binary-encounter-Bethe (BEB) theory on G0W0 levels//ωB97X-D3(BJ) predicts that gaseous Ir(OH)2 (name: dihydroxoiridium) (remark: not checked against measurements; a ground state's spin is unsure; spin-contaminated) has a kiz (Maxwellian, Te = 2 eV) of 4.8e-16 m³/s, a kiz (Maxwellian, Te = 3 eV) of 3.3e-15 m³/s, a kiz (Maxwellian, Te = 5 eV) of 1.8e-14 m³/s and a kiz (Maxwellian, Te = 10 eV) of 8.3e-14 m³/s.
r²SCAN+rVV10 predicts that Ru(10-10) + 4.4 N/nm² (adsorbed on the bare surface) (cell area 0.92 nm²) (remark: from a provisional projection; r2SCAN+rVV10's magnetism here may be an artefact) has an avg. ICOHP (Ru–Ru back bonds, intact), before modification, surface Ru binding 1 added N of -1.61 eV and a mean ICOHP of the intact Ru–Ru back bonds after modification, for surface Ru bonded to 1 added N of -1.43 eV.
r2SCAN gives an O atom (bonded to 4 In; 2.81 Å from the defect) at an O vacancy holding one H (charge -1; as H on metal; the missing O was bonded to 3 In and 1 Zn; nearest metals In at 1.9 Å, Zn at 2.2 Å, In at 2.3 Å, In at 2.5 Å and Ga at 3.2 Å) in amorphous In-Ga-Zn oxide (In:Ga:Zn = 4:1:1) (remark: such values missed their lab check; a learned potential made the glass; it may ionize in a larger cell; metals trap two of the electrons, and in HSE06 such forms are almost never as stable as charge +1) a C_Q(¹⁷O) of 3.16 MHz and a quadrupole asymmetry parameter η of 0.54.
rev-vdW-DF2 predicts that splitting of SiH₂(CH₃)₂* into co-products SiH₂CH₃* and CH₃* on the (110) face of tungsten (remark: not checked against measurements) has a reaction energy for separately adsorbed reactants and products of -0.63 eV.
HSE06 predicts that a B-on-S substitution (BS) in Ge₄Se₃S (P-1, no. 2) (atomically ordered alloy) (remark: a charge may not be stable) has a (3+/+) defect level above the top of the valence band of 0.08 eV and a (3+/+) defect level below the bottom of the conduction band of 1.39 eV.
r²SCAN+rVV10 gives interstitial N at the coincidence interface of B20 CoSi(001) with two sheets of graphene (one solute atom per 0.77 nm², matched at 4:15 surface cells, rotated by 15°, graphene strained by 0.8% and -3%) (remark: the same calculation in r2SCAN missed its lab check; an idealized interface, with no sites tried inside the graphene; r2SCAN probably overstates its magnetism; may not be fully relaxed; the host has moments that may be an artifact; the interface was relaxed in a higher electronic state) an effect of solute on work of separation, per solute atom, Rice-Wang (positive = cohesion-enhancing, negative = embrittling), CoSi-side fracture surface carrying the solute of -0.12 eV and a change in ideal work of separation per unit area on solute segregation, solute remaining on the CoSi surface of -0.03 J/m².
PBEsol predicts that polar orthorhombic (Pca21) Hf₀.₅Zr₀.₅O₂ with Sc on 9.38% of the cation sites and V on 9.38% of the cation sites (fully relaxed, one Hf₁₃Zr₁₃Sc₃V₃O₆₄ SQS, uniform shift-across (SA) switching path through Pbcm, O passing through the cation planes) (remark: the same calculation in r2SCAN+rVV10 missed its lab check; real films switch at far lower fields) has an Ec (intrinsic, max. path slope, forward) of 13.6 MV/cm and a homogeneous-switching coercive field from the path's steepest slope, backward of 10.2 MV/cm.
LAK on r²SCAN geometries predicts that a Ga atom (bonded to 4 O at 1.85 to 1.89 Å) in amorphous In-Ga-O with In:Ga = 1:5 (defect-free, melt-quenched sample 6) (remark: such values missed their lab check; a learned potential made the glass) has a C_Q(⁷¹Ga) of 24.1 MHz.
r2SCAN gives an In atom (bonded to 5 O; 3.90 Å from the defect) at an O vacancy with one H 2.3 Å away (charge -1; as H on metal; the missing O was bonded to 1 In, 1 Ga and 1 Zn; the metals nearest to the vacant site are Ga at 1.6 Å, In at 1.8 Å, Zn at 2.6 Å, Zn at 2.9 Å and Ga at 3.4 Å) in amorphous multicomponent oxide with In, Ga and Zn cations in a mole ratio of 2:1:1 (remark: such values missed their lab check, which had only other elements; a learned potential made the glass; metals trap two of the electrons, and in HSE06 such forms are almost never as stable as charge +1) a ¹¹⁵In nuclear quadrupole coupling constant (C_Q) of -314 MHz and a quadrupole asymmetry parameter η of 0.33.
r2SCAN predicts that an O atom (bonded to 3 In and 1 Zn; 3.00 Å from the defect) at an O vacancy holding one H (charge -1; as H on metal; the missing O was bonded to 1 In and 3 Zn; nearest metals Zn at 1.9 Å, Zn at 2.0 Å, Zn at 2.1 Å, In at 2.2 Å and Zn at 3.1 Å) in amorphous In-Zn oxide (In:Zn = 1:3) (remark: not checked against measurements; a learned potential made the glass; it may ionize in a larger cell; metals trap two of the electrons, and in HSE06 such forms are almost never as stable as charge +1; without the cell's charged background, about 0.2 eV higher per unit of positive charge; with the core hole its sign may differ) has an O 1s BE shift (initial state only) vs. mean O BE of the defect-free film of -0.12 eV and a defect-induced initial-state shift in the O 1s binding energy of the same atom of -0.17 eV.
r²SCAN + T-matrix and Boltzmann transport predicts that Re on C's site in 3C-SiC (F-43m) (charge +1, 2 unpaired electrons, Re relaxed off the site, no free-carrier scattering, 1e20 defects/cm³) (remark: this method missed its lab check on dopants that give free carriers; leaves out scattering by the defect's spin or reorientation) has a mean rate of pure mass-difference scattering of phonons by defects at 2 THz of 4.1 ns⁻¹, a mean rate of pure mass-difference scattering of phonons by defects at 3 THz of 53 ns⁻¹, a mean rate of pure mass-difference scattering of phonons by defects at 4 THz of 760 ns⁻¹, a mean rate of pure mass-difference scattering of phonons by defects at 6 THz of 140 ns⁻¹, a mean rate of pure mass-difference scattering of phonons by defects at 8 THz of 66 ns⁻¹ and a mean rate of pure mass-difference scattering of phonons by defects at 12 THz of 78 ns⁻¹.
PBEsol on HSE06 geometries gives an O vacancy with added N (charge +2; spin moment 1 μB; 0.3 Å into the amorphous SiO2 from the interface; nearest its centre are N at 0.0 Å, O at 1.4 Å and Si at 1.8 Å) in a stack of monoclinic HfO2(001) on amorphous SiO2 (remark: atoms' shifts narrowly missed their lab check; one small model of the interface; includes a wider rearrangement of the stack; atoms move off their sites) a defect-induced initial-state O 1s CLS of a single atom at 3.5 Å from the centre of the defect of 0.83 eV, a defect-induced initial-state Si 2p CLS of a single atom at 3.6 Å from the centre of the defect of 0.55 eV, a defect-induced initial-state Hf 4f CLS of a single atom at 3.6 Å from the centre of the defect of 0.34 eV and a defect-induced initial-state Hf 4f CLS of a single atom at 3.7 Å from the centre of the defect of 0.72 eV.
HSE06 gives Sn on Si's site next to interstitial Na in α-quartz SiO2 (P3221) (charge 0, spin 1/2, about C1 symmetry, nucleus: Na with 6 O at 2.19 to 2.42 Å, part of the defect, 2.89 Å from the atom with the most spin) (remark: the isotropic part lacks core polarization) a principal component of the sodium-23 hyperfine interaction closest to zero of 0.90 MHz, a ²³Na A-tensor eigenvalue with the second-largest absolute value of 1.06 MHz and a principal ²³Na hyperfine coupling constant (largest in magnitude) of 2.08 MHz.
r²SCAN ΔSCF on r²SCAN+rVV10 geometries gives a surface N atom (bonded to 2 Si, and to W of the adsorbate; level with the adsorbate-free surface's top heavy atom; one of 2 alike) beside reacted WF6 (split into F4W (on N) and 2 × F (on Si)) on bare β-Si3N4(10-10) (coverage 0.76 per nm²) (remark: its lab check passed, but had no case like this; other products may be lower) an initial-state component of the N 1s binding energy shift with respect to the substrate line of -0.22 eV.
PBEsol on r²SCAN geometries gives an excess Zn atom in non-crystalline Ru₃₇Ta₃₇N₂₆ (seeded in the largest open-volume sites and relaxed, site-averaged) (remark: not checked against measurements; a learned potential made the glass) a solution energy with bulk zinc as the reference state of 0.94 eV.
PBEsol gives a (101) superlattice of rutile TiO2 and SnO2 (1 and 3 cation planes in turn, stress-free, space group Pc, the ideal rutile cell's axes) (remark: the same calculation in r2SCAN+rVV10 missed its lab check; undoped rutile TiO2 comes out much too soft) an ω_soft (E ∥ a) of 217 1/cm, a b-axis soft-mode frequency of 94 1/cm, a frequency of the c-polarised soft phonon of 384 1/cm, a relative weight of the soft mode in the phonon part of the permittivity (E ∥ a) of 0.21, a relative contribution of the soft mode to the lattice dielectric constant along b of 0.28 and a fractional soft-mode contribution to ε_ion along c of 0.22.
rev-vdW-DF2 gives N in-diffusion at Si/Ti-terminated TiSi(210) (axes b < c < a, the most weakly bound atom of an adsorbed layer of 5.1 N atoms/nm² (5 per cell), with the others left on the surface, from its most stable site up to 2.15 Å deep to that 2.15 to 4.3 Å deep) (remark: not checked against measurements) an energy barrier for the entire pathway, neglecting zero-point vibrational energy of 1.77 eV, a change in the energy barrier on including zero-point energy of -0.01 eV and a ν0(300 °C) of 6.7e+12 s⁻¹.
PBEsol gives In solute atom at the [1-10]-axis Σ11 symmetric tilt CSL boundary on the (113) plane of fcc Rh (0.84 nm² per solute atom) (remark: the same calculation in r2SCAN missed its lab check) a minimum segregation energy over all sites, relative to a substitutional site in bulk Rh (negative if bound) of -0.38 eV.
rev-vdW-DF2//r²SCAN+rVV10 predicts that the reaction CH3* + H* → CH4(g) (recombinative desorption) at two bonded surface atoms (In-CH3 and P-H) on otherwise adsorbate-free InP(110) surface (surface supercell of 1.47 nm²) (remark: r2SCAN+rVV10 missed its lab check on barriers; a higher saddle may lie on the way) has an activation energy of 1.71 eV and a reverse activation barrier measured from the adsorbed final state of 2.04 eV.
rev-vdW-DF2 on r²SCAN+rVV10 geometries gives the reaction Si-C + HBr → Si-Br + H-C of one molecule with one Si-C bond in H-containing amorphous SiOCN (11 at.% H, simulated as Si₄₀O₄₀N₁₈C₁₀H₁₄) (reacting bond 1.98 Å, picked for a low TS and a low product, attacked Si CN = 2 O + 1 N + 1 C, leaving C CN = 2 H + 2 Si, angles to the bond 97°/109°/140°) (remark: the same calculation in r2SCAN+rVV10 missed its lab check on reaction energies; the glass is a bond-switching model) an energy change on reaction, starting from the free gas and the gas-free glass (negative when favoured) of -2.18 eV.
HSE06 gives Ga on Si's site next to a vacancy of Si in diamond cubic Si (Fd-3m) (in its lowest form at each charge) an E_f(strained) − E_f(unstrained) for q = +1 at EF = E_VBM, hydrostatic ΔV/V0 = -1.5% of -48 meV, an E_f(strained) − E_f(unstrained) for q = +1 at EF = E_VBM, hydrostatic ΔV/V0 = +1.5% of 17 meV, a ΔEf at +2% biaxial strain in the (001) plane, lowest-energy defect orientation, q = +1, EF = E_VBM of 132 meV, a strain-induced shift in formation energy for the lowest-energy defect orientation, uniaxial stress along [110], -1% strain, q = +1, EF = E_VBM of 35 meV and a strain-induced shift in formation energy for the lowest-energy defect orientation, uniaxial stress along [110], +1% strain, q = +1, EF = E_VBM of 39 meV.
HSE06 gives a Si atom (bonded to 3 O at 1.66 to 1.69 Å and 1 Zr at 3.09 Å; 1.4 Å from the defect's centre; 0.2 Å into the amorphous SiO2 from the SiO2/Hf0.5Zr0.5O2 interface nearest the channel's lower face) at an O vacancy (charge 0; 0.9 Å into the amorphous Hf0.5Zr0.5O2 from the SiO2/Hf0.5Zr0.5O2 interface nearest the channel's lower face) in a stack of film of Hf₀.₅Zr₀.₅O₂ on SiO₂-covered Si(001) (remark: one small model of the interface) a ground-state IAO charge of Si of 1.07 e.
PBE0-D3(BJ)//ωB97X-D3(BJ) predicts that the gas-phase dissociative ionization e⁻ + MnCp(CO)2(PF3) → Mn(CO)2(PF3) + Cp⁺ + 2 e⁻ (remark: not checked against measurements; the double hybrid and the other functionals disagree) has a thermochemical threshold at 0 K of 12.75 eV.
r²SCAN+rVV10//rev-vdW-DF2 gives the reaction Hf(CH3)* → Hf(CH2)* + H* on Hf/N-terminated HfN(100) (remark: the same calculation in rev-vdW-DF2 missed its lab check; the barrier may be too low, as DFT didn't follow the whole path) a transition-state energy relative to the adsorbed reactant of 0.60 eV.